First-principles data

Within rev-vdW-DF2, a sheet of CoPI (space group Pca21) (2 layers) is found to have a thickness d from the bottommost to the topmost atom of 14.16 Å.
In_Sn in a sheet of tin(IV) oxide (8.33% In) was studied in PBE, where its thickness d from the bottommost to the topmost atom equals 2.026 Å, its ⟨dNN⟩ (dopant site, 6-fold coordination) equals 2.181 Å and its relative change in area per atom equals 0.696 %.
Neutral Se_Ga in a sheet of gallium monoselenide (36-atom cell) was studied in PBEsol, where its thickness d from the bottommost to the topmost atom equals 4.922 Å, its mean radial displacement of the defect's first coordination shell (positive outward) equals 0.209 Å and its maximum host-atom displacement equals 0.244 Å.
Neutral S_Te in a sheet of HfSTe (under +2% of biaxial strain in its plane, 36-atom cell) was studied in PBE, where its thickness d from the bottommost to the topmost atom equals 3.192 Å, its mean radial displacement of the defect's first coordination shell (positive outward) equals -0.039 Å and its maximum host-atom displacement equals 0.068 Å.
Neutral Sb_Bi (site 3 of 3) in a sheet of Bi3SbTe6 (20-atom cell) was studied in PBE, where its thickness d from the bottommost to the topmost atom equals 7.496 Å, its mean radial displacement of the defect's first coordination shell (positive outward) equals -0.056 Å and its maximum host-atom displacement equals 0.082 Å.
Zn substituting for Hg (site 2 of 2) in a sheet of Hg6Si2O7 (8.33% Zn) was studied in PBE, where its thickness d from the bottommost to the topmost atom equals 4.259 Å, its average distance from the dopant site to its nearest neighbor equals 1.813 Å and its relative change in area per atom equals 0.626 %.
Within LDA, neutral V_S in a sheet of hafnium(IV) sulfide (36-atom cell) is found to have a thickness d from the bottommost to the topmost atom of 3.092 Å, a mean radial displacement of the defect's first coordination shell (positive outward) of 0.372 Å and a maximum host-atom displacement of 0.373 Å.
P_Se in a sheet of molybdenum(IV) selenide (4.17% P) was studied in PBEsol, where its thickness d from the bottommost to the topmost atom equals 3.392 Å, its ⟨dNN⟩ (dopant site, 3-fold coordination) equals 2.409 Å and its relative change in area per atom equals -0.181 %.
A sheet of CNH6F (space group R3m) (1 layer) was studied in PBE+D3(BJ), where its thickness d from the bottommost to the topmost atom equals 2.302 Å and its a equals 4.450 Å.
Within r²SCAN+D3(BJ), a sheet of BeCl2 (space group P-3m1) (2 layers) (remark: doubtful) is found to have a thickness d from the bottommost to the topmost atom of 8.246 Å and an average interlayer distance d of 5.736 Å.
Within PBEsol, neutral V_Mo in a sheet of molybdenum(IV) telluride (36-atom cell) is found to have a thickness d from the bottommost to the topmost atom of 3.639 Å, a mean radial displacement of the defect's first coordination shell (positive outward) of -0.122 Å and a maximum host-atom displacement of 0.131 Å.
Within rev-vdW-DF2, a 2D sheet of paralaurionite (HPbOCl) (2 layers) is found to have a thickness d from the bottommost to the topmost atom of 10.38 Å and an average interlayer distance d of 6.498 Å.